DFT results

Crystal; Space group; System; Functional; Remark; E_f [eV]
In2SiS3; P-1; neutral S-on-In antisite (1-fold site), 36-atom cell, from the pure elements; HSE06; doubtful: it includes the strain energy of another functional's geometry; 1.59
monoclinic Ca2MnSbO6; C2/m, no. 12; neutral Ca on the Sb site (CaSb), 40-atom cell, chemical potentials of the pure elements; r²SCAN; "not the ground state; doubtful"; -1.29
CrCo2Ge; Fm-3m; neutral Co vacancy, 32-atom cell, from the pure elements; PBEsol; -; 0.61
tetragonal Y2AuCu4Ga3; P-4m2, no. 115; neutral missing Ga atom (VGa) (5-fold site), 30-atom cell, chemical potentials of the pure elements; r²SCAN+SOC; doubtful: it includes the strain energy of another functional's geometry; 1.50
rhombohedral CsLaIn2Br6; R3, no. 146; neutral missing In atom (VIn) (site 1 of 2), 30-atom cell, chemical potentials of the pure elements; LDA; doubtful: it includes the strain energy of another functional's geometry; 1.19
tetragonal MgTiPd; P4/nmm, no. 129; neutral missing Mg atom (VMg), 54-atom cell, chemical potentials of the pure elements; r²SCAN; doubtful; 1.56
monoclinic Sc2InHf2N5; C2/m, no. 12; neutral missing N atom (VN) (next to 3 Hf and 3 Sc), 30-atom cell, chemical potentials of the pure elements; r²SCAN; -; 4.59
trigonal In4GaAlP6; P3m1, no. 156; neutral missing P atom (VP) (site 4 of 6), 48-atom cell, chemical potentials of the pure elements; HSE06; doubtful: it includes the strain energy of another functional's geometry; 3.58